Calculated properties

Sr2V(BO3)2 (R-3m)
functional: r2SCAN+U shifted to the HSE06 gap
refractive index at 589 nm (across c): 1.85
refractive index at 589 nm (along c): 1.76

Bi2In4S9 (P21/m)
functional: r2SCAN shifted to the HSE06 gap + spin-orbit coupling
refractive index at 589 nm (along c): 3.22
refractive index at 589 nm (perpendicular to the bc plane): 3.32
refractive index at 589 nm (along b): 3.40